Relaxed structures from a DFT study of interstitial Au at the 1/2⟨110⟩ 60° dislocation in Au (Fm-3m)

They can include metastable forms and reference structures, such as a clean host or a free molecule. Learned potentials proposed many of the starting structures, and made any amorphous part.

The defect in the dipole's cell (Au631), relaxed in PBEsol with the first 420 atoms held:
631
Lattice="43.9403 0 -0.7218 1.2405 28.2963 0.7132 0 0 8.6613" pbc="T T T"
Au 25.762 1.048 -0.359
Au 20.598 1.246 -0.286
Au 27.482 3.318 -0.309
Au 22.343 3.484 -0.265
Au 42.462 10.467 -0.264
Au 29.203 5.614 -0.243
Au 34.266 5.583 -0.192
Au 24.117 5.735 -0.234
Au 30.933 7.942 -0.177
Au 25.957 8.037 -0.189
Au 40.888 8.031 -0.162
Au 37.557 10.347 -0.157
Au 39.33 5.637 -0.109
Au 35.922 7.942 -0.146
Au 32.637 10.303 -0.128
Au 27.719 10.375 -0.126
Au 29.42 12.727 -0.066
Au 24.541 12.894 -0.036
Au 26.217 15.231 0.034
Au 21.354 15.452 0.074
Au 23.052 17.79 0.144
Au 24.841 20.127 0.2
Au 19.93 20.302 0.224
Au 3.418 10.666 0.269
Au 21.758 22.606 0.272
Au 23.527 24.86 0.304
Au 25.272 27.098 0.326
Au 1.867 8.208 0.388
Au 20.11 27.293 0.397
Au 0.494 5.775 0.713
Au 2.457 1.239 0.805
Au 4.097 3.591 0.917
Au 23.183 1.144 1.118
Au 7.662 1.351 1.085
Au 18.012 1.334 1.193
Au 12.848 1.4 1.218
Au 24.919 3.391 1.15
Au 19.751 3.582 1.217
Au 31.735 5.588 1.218
Au 26.666 5.664 1.198
Au 21.545 5.822 1.233
Au 5.761 5.899 1.224
Au 43.357 8.107 1.224
Au 40.011 10.398 1.245
Au 9.334 3.659 1.262
Au 14.542 3.7 1.284
Au 36.798 5.597 1.295
Au 16.305 5.97 1.303
Au 33.429 7.931 1.283
Au 28.44 7.978 1.257
Au 38.409 7.977 1.301
Au 23.492 8.119 1.263
Au 18.646 8.322 1.307
Au 30.175 10.324 1.317
Au 35.1 10.313 1.308
Au 25.274 10.454 1.323
Au 41.872 5.698 1.374
Au 11.007 5.981 1.366
Au 9.122 8.33 1.445
Au 13.89 8.419 1.369
Au 20.42 10.669 1.357
Au 15.572 10.831 1.417
Au 26.977 12.796 1.392
Au 22.11 13.006 1.426
Au 10.721 10.801 1.496
Au 12.356 13.234 1.533
Au 17.24 13.196 1.471
Au 23.786 15.341 1.499
Au 18.917 15.545 1.533
Au 5.866 10.718 1.619
Au 7.485 13.149 1.627
Au 9.132 15.587 1.625
Au 14.023 15.634 1.564
Au 25.477 17.678 1.568
Au 20.619 17.889 1.6
Au 10.79 18.008 1.618
Au 15.715 18.008 1.606
Au 7.477 20.34 1.625
Au 12.456 20.394 1.639
Au 9.081 22.722 1.625
Au 5.604 24.982 1.56
Au 7.237 27.334 1.633
Au 4.296 8.295 1.67
Au 4.246 15.476 1.737
Au 5.88 17.917 1.686
Au 22.399 20.224 1.661
Au 17.445 20.357 1.665
Au 24.326 22.521 1.693
Au 14.144 22.739 1.703
Au 19.211 22.674 1.725
Au 26.117 24.762 1.71
Au 10.732 25.063 1.705
Au 0.971 10.565 1.813
Au 2.598 13.026 1.765
Au 20.953 24.951 1.775
Au 15.841 25.058 1.786
Au 22.688 27.201 1.808
Au 12.407 27.382 1.825
Au 17.54 27.356 1.858
Au 1.488 3.501 2.22
Au 3.093 5.848 2.314
Au 5.052 1.319 2.366
Au 25.762 1.048 2.528
Au 20.598 1.246 2.601
Au 10.262 1.38 2.627
Au 27.482 3.318 2.578
Au 22.343 3.484 2.622
Au 6.723 3.623 2.591
Au 29.203 5.614 2.644
Au 42.462 10.467 2.623
Au 15.429 1.388 2.66
Au 11.938 3.695 2.737
Au 17.148 3.66 2.698
Au 34.266 5.583 2.695
Au 24.117 5.735 2.653
Au 18.942 5.908 2.709
Au 30.933 7.942 2.711
Au 35.922 7.942 2.741
Au 25.957 8.037 2.698
Au 40.888 8.031 2.725
Au 21.054 8.219 2.725
Au 37.557 10.347 2.73
Au 39.33 5.637 2.779
Au 8.383 5.939 2.796
Au 13.651 5.997 2.784
Au 11.514 8.386 2.846
Au 16.263 8.397 2.781
Au 32.637 10.303 2.759
Au 27.719 10.375 2.761
Au 22.843 10.556 2.78
Au 17.998 10.77 2.828
Au 29.42 12.727 2.821
Au 13.146 10.839 2.897
Au 24.541 12.894 2.851
Au 19.678 13.114 2.891
Au 14.798 13.238 2.943
Au 26.217 15.231 2.922
Au 6.713 8.3 2.967
Au 8.297 10.752 2.992
Au 9.92 13.196 3.019
Au 21.354 15.452 2.961
Au 11.576 15.624 3.033
Au 16.472 15.608 2.99
Au 23.052 17.79 3.031
Au 18.173 17.963 3.049
Au 6.548 22.679 3.028
Au 4.653 27.264 2.984
Au 5.044 13.1 3.134
Au 6.69 15.538 3.118
Au 8.333 17.971 3.086
Au 13.252 18.023 3.052
Au 24.841 20.127 3.087
Au 4.998 20.283 3.091
Au 19.93 20.302 3.111
Au 9.963 20.378 3.069
Au 14.952 20.387 3.098
Au 11.613 22.74 3.112
Au 8.168 25.039 3.072
Au 3.418 10.666 3.156
Au 21.758 22.606 3.159
Au 16.676 22.719 3.165
Au 23.527 24.86 3.191
Au 18.393 25.019 3.232
Au 13.289 25.069 3.204
Au 25.272 27.098 3.213
Au 9.827 27.364 3.191
Au 1.867 8.208 3.275
Au 20.11 27.293 3.284
Au 14.975 27.384 3.3
Au 0.494 5.775 3.6
Au 2.457 1.239 3.692
Au 4.097 3.591 3.804
Au 23.183 1.144 4.005
Au 7.662 1.351 3.972
Au 24.919 3.391 4.037
Au 18.012 1.334 4.08
Au 12.848 1.4 4.105
Au 19.751 3.582 4.104
Au 9.334 3.659 4.149
Au 31.735 5.588 4.105
Au 26.666 5.664 4.085
Au 21.545 5.822 4.12
Au 5.761 5.899 4.111
Au 28.44 7.978 4.144
Au 43.357 8.107 4.111
Au 40.011 10.398 4.132
Au 14.542 3.7 4.171
Au 36.798 5.597 4.182
Au 16.305 5.97 4.191
Au 33.429 7.931 4.17
Au 38.409 7.977 4.188
Au 23.492 8.119 4.15
Au 18.646 8.322 4.194
Au 30.175 10.324 4.204
Au 35.1 10.313 4.195
Au 25.274 10.454 4.21
Au 20.42 10.669 4.245
Au 41.872 5.698 4.261
Au 11.007 5.981 4.253
Au 9.122 8.33 4.332
Au 13.89 8.419 4.257
Au 15.572 10.831 4.304
Au 26.977 12.796 4.279
Au 22.11 13.006 4.313
Au 10.721 10.801 4.383
Au 12.356 13.234 4.42
Au 17.24 13.196 4.358
Au 23.786 15.341 4.386
Au 18.917 15.545 4.42
Au 5.604 24.982 4.447
Au 5.866 10.718 4.506
Au 7.485 13.149 4.514
Au 9.132 15.587 4.512
Au 14.023 15.634 4.451
Au 25.477 17.678 4.455
Au 20.619 17.889 4.487
Au 10.79 18.008 4.505
Au 15.715 18.008 4.493
Au 22.399 20.224 4.548
Au 7.477 20.34 4.512
Au 12.456 20.394 4.526
Au 9.081 22.722 4.512
Au 7.237 27.334 4.52
Au 4.296 8.295 4.557
Au 4.246 15.476 4.624
Au 5.88 17.917 4.573
Au 17.445 20.357 4.552
Au 24.326 22.521 4.58
Au 14.144 22.739 4.59
Au 19.211 22.674 4.612
Au 26.117 24.762 4.597
Au 10.732 25.063 4.592
Au 0.971 10.565 4.7
Au 2.598 13.026 4.652
Au 20.953 24.951 4.662
Au 15.841 25.058 4.673
Au 22.688 27.201 4.695
Au 12.407 27.382 4.712
Au 17.54 27.356 4.746
Au 1.488 3.501 5.107
Au 3.093 5.848 5.201
Au 5.052 1.319 5.253
Au 25.762 1.048 5.415
Au 20.598 1.246 5.488
Au 10.262 1.38 5.514
Au 15.429 1.388 5.547
Au 27.482 3.318 5.465
Au 22.343 3.484 5.51
Au 6.723 3.623 5.478
Au 29.203 5.614 5.531
Au 24.117 5.735 5.54
Au 42.462 10.467 5.51
Au 11.938 3.695 5.624
Au 17.148 3.66 5.586
Au 34.266 5.583 5.582
Au 18.942 5.908 5.596
Au 30.933 7.942 5.598
Au 35.922 7.942 5.628
Au 25.957 8.037 5.586
Au 40.888 8.031 5.612
Au 21.054 8.219 5.612
Au 32.637 10.303 5.647
Au 37.557 10.347 5.617
Au 27.719 10.375 5.648
Au 39.33 5.637 5.666
Au 8.383 5.94 5.683
Au 13.651 5.997 5.671
Au 11.514 8.386 5.733
Au 16.263 8.397 5.668
Au 22.843 10.556 5.667
Au 17.998 10.77 5.715
Au 29.42 12.727 5.709
Au 24.541 12.894 5.738
Au 13.145 10.839 5.784
Au 19.678 13.114 5.778
Au 14.798 13.238 5.83
Au 26.217 15.231 5.809
Au 21.354 15.452 5.848
Au 6.713 8.3 5.855
Au 8.297 10.752 5.879
Au 9.92 13.196 5.906
Au 11.576 15.624 5.92
Au 16.472 15.608 5.877
Au 23.052 17.79 5.918
Au 13.252 18.023 5.939
Au 18.173 17.963 5.936
Au 6.548 22.679 5.916
Au 4.653 27.264 5.871
Au 3.418 10.666 6.043
Au 5.044 13.1 6.021
Au 6.69 15.538 6.005
Au 8.333 17.971 5.973
Au 24.841 20.127 5.974
Au 4.998 20.283 5.978
Au 19.93 20.302 5.998
Au 9.963 20.378 5.956
Au 14.952 20.387 5.985
Au 21.758 22.606 6.046
Au 11.613 22.74 5.999
Au 8.168 25.039 5.959
Au 16.676 22.719 6.052
Au 23.527 24.86 6.078
Au 18.393 25.019 6.119
Au 13.289 25.069 6.091
Au 25.272 27.098 6.1
Au 9.827 27.364 6.078
Au 1.867 8.208 6.162
Au 20.11 27.293 6.171
Au 14.975 27.384 6.187
Au 0.494 5.775 6.487
Au 2.457 1.239 6.579
Au 4.097 3.591 6.692
Au 23.183 1.144 6.893
Au 7.662 1.351 6.859
Au 24.919 3.391 6.925
Au 18.012 1.334 6.968
Au 12.848 1.4 6.992
Au 19.751 3.582 6.991
Au 9.334 3.659 7.037
Au 31.735 5.588 6.992
Au 26.666 5.664 6.973
Au 21.545 5.822 7.007
Au 5.761 5.899 6.998
Au 28.44 7.978 7.031
Au 23.492 8.119 7.038
Au 43.357 8.107 6.999
Au 40.011 10.398 7.019
Au 14.542 3.7 7.058
Au 36.798 5.597 7.069
Au 41.872 5.698 7.149
Au 11.007 5.981 7.14
Au 16.305 5.97 7.078
Au 33.429 7.931 7.057
Au 38.409 7.977 7.075
Au 18.646 8.322 7.081
Au 13.89 8.419 7.144
Au 30.175 10.324 7.091
Au 35.1 10.313 7.083
Au 25.274 10.454 7.098
Au 20.42 10.669 7.131
Au 9.122 8.33 7.219
Au 15.572 10.831 7.191
Au 26.977 12.796 7.167
Au 22.11 13.006 7.2
Au 17.24 13.196 7.245
Au 10.721 10.801 7.27
Au 12.356 13.234 7.307
Au 23.786 15.341 7.274
Au 18.917 15.545 7.307
Au 14.023 15.634 7.338
Au 25.477 17.678 7.343
Au 5.604 24.982 7.334
Au 4.296 8.295 7.444
Au 5.866 10.718 7.393
Au 7.485 13.149 7.402
Au 9.132 15.587 7.399
Au 20.619 17.889 7.374
Au 10.79 18.008 7.392
Au 15.715 18.008 7.38
Au 22.399 20.224 7.435
Au 7.477 20.34 7.399
Au 12.456 20.394 7.413
Au 17.445 20.357 7.439
Au 9.081 22.722 7.399
Au 7.237 27.334 7.407
Au 2.598 13.026 7.539
Au 4.246 15.476 7.511
Au 5.88 17.917 7.461
Au 24.326 22.521 7.468
Au 14.144 22.739 7.477
Au 19.211 22.674 7.499
Au 26.117 24.762 7.485
Au 20.953 24.951 7.549
Au 10.732 25.063 7.479
Au 0.971 10.565 7.586
Au 15.841 25.058 7.56
Au 22.688 27.201 7.582
Au 12.407 27.382 7.599
Au 17.54 27.356 7.633
Au 1.488 3.502 7.994
Au 5.052 1.319 8.14
Au 3.093 5.848 8.088
Au 10.262 1.38 8.401
Au 15.429 1.388 8.434
Au 6.723 3.623 8.365
Au 11.938 3.695 8.511
Au 17.148 3.66 8.472
Au 18.942 5.908 8.483
Au 21.054 8.219 8.499
Au 8.383 5.939 8.569
Au 13.651 5.997 8.558
Au 11.514 8.386 8.62
Au 16.263 8.397 8.555
Au 22.843 10.556 8.554
Au 17.998 10.77 8.602
Au 6.713 8.3 8.741
Au 13.146 10.839 8.671
Au 19.678 13.114 8.665
Au 14.798 13.238 8.717
Au 8.297 10.752 8.766
Au 9.92 13.196 8.793
Au 11.576 15.624 8.807
Au 16.472 15.608 8.764
Au 13.252 18.023 8.826
Au 18.173 17.963 8.823
Au 9.963 20.378 8.843
Au 6.548 22.679 8.802
Au 8.168 25.039 8.846
Au 4.653 27.264 8.757
Au 5.044 13.1 8.908
Au 6.69 15.538 8.892
Au 8.333 17.971 8.86
Au 4.998 20.283 8.865
Au 14.952 20.387 8.872
Au 11.613 22.74 8.886
Au 16.676 22.719 8.939
Au 18.393 25.019 9.006
Au 13.289 25.069 8.977
Au 9.827 27.364 8.965
Au 14.975 27.384 9.074
Au 30.912 0.942 -0.385
Au 36.023 0.947 -0.32
Au 32.59 3.253 -0.292
Au 44.097 12.915 -0.325
Au 37.692 3.283 -0.179
Au 39.207 12.762 -0.19
Au 40.856 15.192 -0.218
Au 41.193 1.063 -0.09
Au 34.313 12.686 -0.107
Au 35.975 15.088 -0.103
Au 37.616 17.505 -0.105
Au 39.18 19.955 -0.094
Au 42.834 3.417 -0.028
Au 31.092 15.085 -0.021
Au 32.759 17.464 0.011
Au 34.431 19.88 0.042
Au 27.905 17.559 0.093
Au 29.666 19.917 0.13
Au 36.158 22.247 0.061
Au 31.722 22.299 0.151
Au 26.806 22.411 0.22
Au 33.885 24.563 0.156
Au 28.687 24.717 0.234
Au 39.104 24.699 0.228
Au 35.593 26.888 0.282
Au 30.446 26.97 0.258
Au 40.77 27.026 0.471
Au 44.407 24.856 0.694
Au 33.465 0.926 1.075
Au 28.338 0.996 1.059
Au 30.04 3.279 1.132
Au 43.11 22.42 1.116
Au 38.598 0.988 1.23
Au 35.135 3.259 1.19
Au 41.652 12.827 1.191
Au 43.299 15.271 1.156
Au 40.256 3.336 1.344
Au 36.76 12.716 1.303
Au 38.416 15.13 1.288
Au 40.04 17.562 1.277
Au 41.612 19.985 1.253
Au 43.795 1.16 1.441
Au 31.865 12.686 1.36
Au 33.533 15.067 1.385
Au 35.188 17.466 1.399
Au 36.807 19.897 1.448
Au 28.651 15.137 1.452
Au 30.332 17.49 1.497
Au 32.052 19.878 1.539
Au 38.346 22.344 1.549
Au 2.064 27.201 1.459
Au 27.26 19.99 1.609
Au 29.278 22.35 1.626
Au 4.058 22.617 1.612
Au 31.273 24.659 1.646
Au 34.075 22.256 1.72
Au 36.469 24.537 1.69
Au 33.031 26.902 1.688
Au 27.854 27.03 1.734
Au 0.985 17.724 1.84
Au 2.551 20.177 1.751
Au 38.151 26.943 1.756
Au 41.781 24.789 1.909
Au 43.404 27.111 2.082
Au 30.91 0.954 2.496
Au 36.024 0.956 2.56
Au 32.591 3.257 2.594
Au 44.096 12.916 2.562
Au 42.482 17.625 2.644
Au 44.056 20.067 2.583
Au 37.693 3.285 2.705
Au 39.206 12.763 2.698
Au 40.856 15.191 2.669
Au 41.197 1.065 2.796
Au 34.312 12.685 2.78
Au 35.974 15.089 2.785
Au 37.613 17.509 2.789
Au 39.198 19.945 2.812
Au 40.739 22.359 2.772
Au 42.834 3.418 2.858
Au 31.091 15.08 2.865
Au 32.756 17.449 2.897
Au 34.426 19.85 2.946
Au 3.046 24.932 2.947
Au 27.905 17.558 2.98
Au 29.656 19.915 3.014
Au 31.724 22.303 3.09
Au 26.805 22.41 3.099
Au 1.606 22.525 3.142
Au 33.881 24.604 3.104
Au 28.685 24.719 3.12
Au 39.131 24.695 3.128
Au 30.442 26.982 3.142
Au 1.802 15.377 3.25
Au 3.432 17.832 3.201
Au 35.598 26.91 3.153
Au 40.782 27.023 3.358
Au 44.417 24.858 3.579
Au 28.34 0.997 3.949
Au 33.473 0.942 3.962
Au 30.043 3.277 4.021
Au 43.299 15.271 4.044
Au 43.143 22.416 4.025
Au 38.61 0.999 4.114
Au 35.139 3.265 4.077
Au 41.652 12.827 4.078
Au 41.628 19.977 4.146
Au 40.26 3.34 4.231
Au 31.865 12.685 4.248
Au 36.76 12.716 4.19
Au 38.414 15.137 4.176
Au 40.044 17.558 4.166
Au 43.799 1.161 4.329
Au 28.651 15.134 4.34
Au 33.534 15.064 4.274
Au 35.19 17.466 4.29
Au 36.782 19.958 4.305
Au 38.076 22.364 4.319
Au 2.067 27.204 4.346
Au 30.328 17.483 4.385
Au 32.041 19.865 4.417
Au 34.995 22.304 4.428
Au 27.255 19.988 4.496
Au 29.243 22.345 4.505
Au 4.064 22.617 4.5
Au 31.276 24.687 4.53
Au 2.553 20.176 4.64
Au 36.519 24.63 4.554
Au 33.031 26.946 4.577
Au 27.854 27.03 4.622
Au 38.176 26.979 4.637
Au 0.985 17.724 4.728
Au 41.798 24.783 4.8
Au 43.413 27.112 4.969
Au 30.915 0.95 5.393
Au 44.096 12.916 5.449
Au 36.034 0.967 5.451
Au 32.593 3.255 5.484
Au 42.483 17.624 5.536
Au 44.059 20.068 5.48
Au 37.697 3.289 5.594
Au 39.206 12.764 5.583
Au 40.856 15.191 5.557
Au 40.652 22.367 5.582
Au 41.206 1.071 5.683
Au 42.838 3.42 5.747
Au 34.313 12.685 5.668
Au 35.975 15.093 5.674
Au 37.61 17.521 5.674
Au 39.184 19.95 5.668
Au 31.092 15.08 5.754
Au 32.757 17.453 5.784
Au 34.425 19.865 5.78
Au 3.045 24.933 5.836
Au 27.904 17.559 5.868
Au 29.655 19.917 5.904
Au 31.663 22.289 5.873
Au 33.902 24.623 5.911
Au 26.807 22.41 5.994
Au 1.621 22.524 6.041
Au 28.685 24.714 6.008
Au 39.141 24.742 6.002
Au 35.607 26.939 6.047
Au 30.442 26.98 6.037
Au 1.802 15.377 6.137
Au 3.433 17.832 6.088
Au 40.8 27.04 6.243
Au 44.407 24.851 6.47
Au 28.34 0.994 6.837
Au 33.472 0.927 6.856
Au 30.042 3.276 6.908
Au 43.3 15.27 6.932
Au 43.084 22.423 6.887
Au 38.61 1.001 7.004
Au 35.139 3.259 6.967
Au 41.652 12.827 6.965
Au 41.606 19.99 7.027
Au 40.259 3.34 7.12
Au 31.865 12.687 7.136
Au 36.76 12.716 7.076
Au 38.416 15.133 7.06
Au 40.041 17.565 7.052
Au 34.029 22.229 7.149
Au 38.286 22.346 7.092
Au 43.796 1.159 7.217
Au 28.652 15.137 7.227
Au 33.534 15.069 7.161
Au 35.187 17.477 7.179
Au 36.793 19.93 7.167
Au 2.063 27.2 7.235
Au 30.331 17.491 7.272
Au 32.052 19.874 7.299
Au 27.26 19.99 7.385
Au 29.26 22.348 7.413
Au 4.069 22.617 7.393
Au 36.502 24.63 7.395
Au 31.276 24.659 7.404
Au 2.555 20.176 7.53
Au 33.035 26.91 7.469
Au 27.854 27.028 7.509
Au 38.177 26.98 7.532
Au 0.986 17.722 7.616
Au 41.772 24.789 7.69
Au 43.403 27.109 7.858
Au 42.48 17.628 8.419
Au 44.048 20.071 8.359
Au 40.68 22.362 8.506
Au 3.043 24.93 8.723
Au 1.593 22.526 8.913
Au 1.802 15.376 9.024
Au 3.433 17.831 8.976
